Compound & Space group & System & Theory & Remark & Result & experiment \\
\hline
Hf2RuZn & P4/mmm & (110) surface, 13.6 Å film & DFT-LDA & - & theoretical energy gap 0.00 eV & - \\
CrKO$_2$ (11$\bar{2}$0) surface & P6$_3$/mmc & 7.6-Å-thick slab & HSE06 hybrid DFT & not the ground state & avg. NN distance r$_{NN}$ 2.086 Å; height difference between the highest and lowest nuclei in the film 7.655 Å; separation of the closest pair of atoms 1.873 Å & - \\
YAlO3 & Pnma & Cd substituting for Y, 1 in 8 & r2SCAN meta-GGA & - & theoretical width of the largest electronic gap close to E$_F$ 5.556 eV; theoretical energy of the lowest unoccupied state relative to the highest occupied state 0.000 eV & - \\
Ag$_2$Gd (001) surface & I4/mmm & 13.9-Å-thick slab & DFT (PBEsol) & - & average DOS within approximately ±0.2 eV of the Fermi level 1.054 states/eV per atom; spin polarization near the Fermi level -34.41 %; maximum local spin moment 7.065 μ_B & - \\
InRh$_3$Sn$_4$Sr$_2$ & P$\bar{4}$m2 & neutral tin vacancy (V$_{Sn}$) (site 2 of 3), 30-atom supercell, elemental reference states & SevenNet-l3i5 (machine-learned potential) & - & formation energy E$_f$ 2.38 eV & - \\
Co$_3$Hf$_2$Mn & P6$_3$/mmc & substitutional niobium impurity at the hafnium site (Nb$_{Hf}$), on 1 of 12 sublattice sites & SOGGA & not the ground state & average DOS within approximately ±0.4 eV of the Fermi level 1.218 states/eV per atom; spin polarization near the Fermi level -10.76 %; net spin magnetization integrated over the cell 19.19 μ_B; maximum local spin moment 2.108 μ_B & - \\
C$_3$HfNbTi (110) surface & I4mm & 8.9-Å-thick slab & DFT (PBEsol) & - & E$_{vac}$ − E$_F$ 3.95 eV & - \\
LiSO3F & C2/m & sheet, 1 layer & r²SCAN+rVV10 & - & E$_f$ -1.94 eV per atom & - \\
BaO$_3$Zr & I4/mcm & substitutional platinum impurity at the zirconium site (Pt$_{Zr}$), on 1 of 8 sublattice sites & DFT (PBEsol) & - & theoretical width of the largest electronic gap close to E$_F$ 2.029 eV; theoretical energy of the lowest unoccupied state relative to the highest occupied state 2.029 eV & undoped BaO3Zr (cubic perovskite, Pm-3m): band gap = 5.33 eV \\
CdS$_3$Zn$_2$ (100) surface & Imm2 & 5.8-Å-thick slab & HISS & - & theoretical energy gap 3.69 eV & - \\
CoO$_4$V (100) surface & C2/m & 5.5-Å-thick slab & r²SCAN+rVV10 & - & CBM depth below vacuum 6.66 eV & - \\
MoNi$_4$Pt & F$\bar{4}$3m & substitutional cobalt impurity at the nickel site (Co$_{Ni}$), on 1 of 16 sublattice sites & HSEsol & - & average DOS within approximately ±0.4 eV of the Fermi level 0.535 states/eV per atom & - \\